Calculated properties

We ran PBEsol on TaNbWRu [F-43m] and found that its volume per atom is 16.0 Å3/atom. When a sheet of WReS3Se [Cm] (1 layer) is calculated with MS-PBEl (remark: doubtful), the vacuum work function is 3.89 eV. We ran r2SCAN+D3(BJ) on NiPd3Se8 [C2/m] and found that its E_f is -0.32 eV per atom. We ran PBEsol+DMFT on Ni2PdB [Cmcm] and found that its calculated bandgap energy is 0.00 eV. We ran r2SCAN on Ti_{Sc} (site 1 of 3) in ordered Sc0.5Al0.5N [P4mm] (substitution level 1/12) and found that its unit-cell parameter a is 3.056 Å, its cell length c is 12.69 Å, its mean distance between the dopant and its 6 nearest neighbours is 2.098 Å and its change in average atomic volume is -1.045 %. We ran PBEsol on In_{Al} in Al2Ti5C3 [R-3m] (In doping level: 25%) and found that its near-Fermi-level density of states (DOS, window half-width ≈ 0.4 eV) is 0.351 states/eV per atom. We ran PBEsol on CoSe2(001) [Fd-3m] (4.8 Å thick layer) and found that its near-Fermi-level density of states (DOS, window half-width ≈ 0.2 eV) is 0.768 states/eV per atom. We ran HSE06 on a free-standing 2D crystal of ordered GeS0.25Se0.75 [P21/m] (2 ML) and found that its IP is 5.11 eV. When AuMnO3(100) [P21/m] (4.4 Å thick layer) is calculated with r2SCAN (remark: not the ground state), the calculated bandgap energy is 1.33 eV. We ran PBEsol on NiTi2As(010) [P21/m] (7.1 Å thick layer) and found that its vacuum work function is 3.87 eV. When a neutral N-on-C antisite in Nb3CN2 [Cmc21] (24-atom cell, from the pure elements) is calculated with HSE06 (remark: doubtful: it includes the strain energy of another functional's geometry), the formation energy E_f is -1.28 eV. When As2S2O [C2] is calculated with PBEsol+D3(BJ) (remark: doubtful: it includes the strain energy of another functional's geometry), the E_f is -0.42 eV per atom. We ran BEEF-vdW on Ta3Te2Se4 [Cm] and found that its E_f is -0.61 eV per atom. When BiBa5As2 [I4/mcm] is calculated with PBEsol (remark: doubtful: it relaxed to a cell whose proportions differ from the given one's by over 8%), the near-Fermi-level density of states (DOS, window half-width ≈ 0.4 eV) is 0.607 states/eV per atom. When S_{O} in K2H2MnOF5 [P21/m] (substitution level 1/4) is calculated with PBEsol (remark: not the ground state), the substitution energy is 3.04 eV. When Mo3Ta2(110) [P4/mmm] (6.7 Å thick layer) is calculated with r2SCAN, the surface energy σ is 3.07 J/m².